First-principles data

| compound | space group | method | shear modulus G [GPa] | Young's modulus E [GPa] |
|---|---|---|---|---|
| AsInTe$_{2}$Zr$_{2}$ | P$\bar{3}$m1, No. 164 | r²SCAN+rVV10 | 34 | 86 |
| K3Er2IrS6 | C2/m | DFT (r2SCAN) | 28 | 71 |
| PbO | Pcca | r²SCAN+rVV10 | 16 | 42 |
| CN$_{3}$Ta$_{4}$ | P$\bar{6}$m2, No. 187 | DFT (r2SCAN) | 236 | 577 |
| KSc29Zr6As28Te14 | P-3 | DFT (r2SCAN) | 17 | 41 |
| Al$_{2}$Mg$_{13}$O$_{16}$ | R$\bar{3}$m, No. 166 | DFT (r2SCAN) | 123 | 296 |
| Co$_{3}$Ni | P4/nmm, No. 129 | DFT (r2SCAN) | 106 | 272 |
| Mg$_{2}$Rh$_{2}$Zr | I4/mmm, No. 139 | DFT (r2SCAN) | 54 | 136 |
| GdO$_{6}$V$_{3}$ | C2/m, No. 12 | DFT (r2SCAN) | 74 | 189 |
| VNi3 | P21/m | DFT (r2SCAN) | 101 | 265 |
| In$_{4}$Se$_{5}$Te | Imma, No. 74 | r²SCAN+rVV10 | 17 | 46 |
| Al$_{3}$N$_{8}$W$_{4}$ | P6$_{3}$/mmc, No. 194 | DFT (r2SCAN) | 220 | 532 |